Computed values

| crystal | system | theory | remark | result |
|---|---|---|---|---|
| InAs (space group F-43m) doped with 5.6×10²⁰ cm⁻³ Mn occupying 3.12% of the In sublattice | periodic array of neutral dopants, at the undoped r2SCAN+rVV10 lattice | r²SCAN | not checked against measurements | spin-orbit correction to the Fermi level's depth below the valence band maximum of the undoped host with rigid bands at the same hole density 0.095 eV |
| InN (space group P6_3mc) doped with 8.9×10²⁰ cm⁻³ of Te replacing 2.78% of the N atoms | periodic array of neutral dopants, at the undoped r2SCAN lattice | r²SCAN | not checked against measurements | Δ_SOC(E_F − E_C) for the undoped host with rigid bands at the same electron concentration n -0.002 eV |
| I-doped 2H-MoSe₂ (P63/mmc) with 2.08% of Se sites substituted (6.7×10²⁰ cm⁻³) | bulk layered crystal, periodic array of neutral dopants, at the undoped r2SCAN+rVV10 lattice | r²SCAN on r²SCAN+rVV10 geometries | not checked against measurements | Δ_SOC(E_F − E_C) for the undoped host with rigid bands at the same electron concentration n -0.001 eV |
| CdTe (space group F-43m) doped with 2.3×10²⁰ cm⁻³ Na occupying 1.56% of the Cd sublattice | periodic array of neutral dopants, at the undoped r2SCAN+rVV10 lattice | r²SCAN | not checked against measurements | spin-orbit correction to the Fermi level's depth below the valence band maximum of the undoped host with rigid bands at the same hole density 0.075 eV |